Computed values

Task: estimate the HSE06 result for Ni3SO6 [R3] (-0.75% biaxial strain in the (0001) plane) (remark: not the ground state).
Answer: largest atomic spin magnetic moment 1.708 Bohr magnetons

Task: estimate the r2SCAN result for Cr4GeO8 [C2/m, No. 12].
Answer: largest atomic spin magnetic moment 2.930 Bohr magnetons

Q: What does revPBE give for MnSiN2 [Pna2_1, No. 33]?
A: The largest atomic spin magnetic moment is 4.079 Bohr magnetons.

Task: estimate the PBEsol result for a sheet of Hf4VSnS12.
Answer: largest atomic spin magnetic moment 0.891 Bohr magnetons

Q: What does PBEsol give for the lanthanum titanium gallium oxide La2TiGaO6 [P4/mmm, No. 123] (at 20 GPa)?
A: The largest atomic spin magnetic moment is 0.269 Bohr magnetons.

Q: What does vdW-DF-C09 give for the hafnium zirconium molybdenum oxide HfZr2MoO8 [P-4m2, No. 115]?
A: The largest atomic spin magnetic moment is 1.650 Bohr magnetons.

Q: What does PBEsol give for the nickel cobalt oxide NiCoO2 [R-3m, No. 166] (on the lattice of PdCoO2)?
A: The largest atomic spin magnetic moment is 0.007 Bohr magnetons.

Task: estimate the PBE result for NaGdO2 [I41/amd].
Answer: largest atomic spin magnetic moment 6.802 Bohr magnetons

Q: What does PBE+U give for VSe2O6 [P2_1/c, No. 14]?
A: The largest atomic spin magnetic moment is 1.020 Bohr magnetons.

Q: What does r2SCAN give for the cesium gold manganese fluoride Cs2AuMnF6 [Fm-3m, No. 225]?
A: The largest atomic spin magnetic moment is 4.140 Bohr magnetons.

Task: estimate the r2SCAN result for Cr2VO5 [Cmcm].
Answer: largest atomic spin magnetic moment 2.860 Bohr magnetons

Q: What does PBE+U give for the rubidium manganese oxide Rb4MnO4 [P-1, No. 2]?
A: The largest atomic spin magnetic moment is 2.960 Bohr magnetons.